rock-salt SrSe (Fm-3m); DFT-PBE; computed E_g: 2.28 eV [lab value: band gap 3.81 eV (NaCl type, single crystal, 2 K, indirect, X conduction band to Γ valence band)]
(11-20) ordered In0.5Ga0.5N surface (P3m1), 8.4 Å thick layer; r2SCAN+D4; ionization potential (IP): 5.58 eV
Zr2Hf4C5N (C2); DFT-PBEsol (remark: doubtful: it includes the strain energy of another functional's geometry); formation energy per atom: -1.25 eV per atom
MgZn4S5 (Imm2); r2SCAN+D3(BJ)-ATM; hole eff. mass (directional harmonic avg.): 0.459 m_e